Task: estimate the PET-MAD-S 1.6 (machine-learned potential) result for Ge4Se3S [Cmc21] (remark: doubtful: it includes the strain energy of another functional's geometry).
Answer: energy relative to the Pm order -0.443 meV/atom

Task: estimate the SCAN result for monoclinic HfTaC2 [P2/m] (P4/mmm order) (remark: doubtful: it includes the strain energy of another functional's geometry).
Answer: energy relative to the Pm order 17.07 meV/atom

Q: What does DFT-HSE06 give for monoclinic BiSb3Te6 [C2/m] (remark: doubtful: it includes the strain energy of another functional's geometry)?
A: The energy relative to the Pm order is -0.677 meV/atom.

Task: estimate the DFT (LDA) result for MgCd3Te4 [P1] (Cm order with 42% unlike pairs) (remark: doubtful: it includes the strain energy of another functional's geometry).
Answer: energy relative to the Pm order -0.048 meV/atom

Task: estimate the DFT-PBE result for triclinic TaSbO5 [P1] (P1 order with 67% unlike pairs) (remark: doubtful: it includes the strain energy of another functional's geometry).
Answer: energy relative to the Pm order -14.14 meV/atom

Task: estimate the SevenNet-l3i5 (machine-learned potential) result for triclinic TaNbO5 [P1] (P1 order with 67% unlike pairs) (remark: doubtful: the cells may differ in a second way, such as a distortion that only some of them made, so their differences needn't come from the stated change).
Answer: energy relative to the Pm order -7.032 meV/atom

Q: What does DFT-r2SCAN give for monoclinic ordered Mg0.5Zn0.5O [Cm] (Cm order) (remark: doubtful: it includes the strain energy of another functional's geometry)?
A: The energy relative to the Pm order is -2.519 meV/atom.

Task: estimate the DFT-PBE result for monoclinic ordered MgS0.25Se0.75 [Cm] (Cm order with 42% unlike pairs) (remark: doubtful: it includes the strain energy of another functional's geometry).
Answer: energy relative to the Pm order 0.989 meV/atom